PET-OMat-S (machine-learned potential) run on cubic YPtSn in F-43m finished: formation energy = -1.02 eV/atom
GGA-PBE run on orthorhombic NiPtGeSi in Pmn21 (remark: doubtful: it includes the strain energy of another functional's geometry) finished: formation energy = -0.46 eV/atom
GGA-PBE run on MgZr4O8 in R-3m (remark: doubtful: it includes the strain energy of another functional's geometry) finished: formation energy = -2.92 eV/atom
GGA-PBEsol run on trigonal TaW in P3m1 finished: formation energy = 0.34 eV/atom
GGA-PBE run on orthorhombic HfTiSi2O8 in Pmmm (remark: doubtful: it includes the strain energy of another functional's geometry) finished: formation energy = -2.74 eV/atom
PBE+U run on Sr3InFeO6 in R-3c finished: formation energy = -2.58 eV/atom
optB88-vdW run on orthorhombic YScPt2Ga10 in Pmmm finished: formation energy = -0.51 eV/atom
PET-OMat-S (machine-learned potential) run on rhombohedral Ge4Te3Se in R3m finished: formation energy = -0.13 eV/atom
optB88-vdW run on MnFePtCo9 in P3m1 (remark: doubtful: it includes the strain energy of another functional's geometry) finished: formation energy = 0.04 eV/atom
GGA-PBEsol run on rhombohedral AlGa3O6 in R3 (remark: doubtful: it includes the strain energy of another functional's geometry) finished: formation energy = -2.25 eV/atom
r²SCAN+D3(BJ) run on monoclinic In6AlAs7 in Cm (remark: doubtful: it includes the strain energy of another functional's geometry) finished: formation energy = -0.40 eV/atom
MACE-MPA-0 (machine-learned potential) run on tetragonal ZrSiO in P4/nmm finished: formation energy = -1.86 eV/atom